Computed values

crystal, space group, system, theory, remark, result
anatase titanium dioxide, I4₁/amd, yttrium-on-titanium substitution neighboring an aluminum-on-titanium substitution, r2SCAN, the host may rearrange around Al_Ti–Y_Ti(+1); a lower state of Al_Ti–Y_Ti(+1) may be missing, charge-state transition level (1+/0) referenced to the VBM 0.14 eV
Mg₂BaP₂(0001) surface, P-3m1, "Mg termination above P, from the bulk band edges", HSE06, -, electron affinity (EA) 2.48 eV
FeMoTa₄(103) surface, P4/mmm, FeMoTa4 termination above FeMoTa4, r2SCAN, -, local moment on the iron atoms nearest the surface 2.07 Bohr magnetons
hafnium oxide, Pca2₁, "hydrogen-on-oxygen substitution, 4a site at (0.23, 0.96, 0.75)", HSE06, further charges may be stable, charge-state transition level (1+/1−) referenced to the VBM 4.94 eV; charge-state transition level (1+/1−) under the CBM 1.14 eV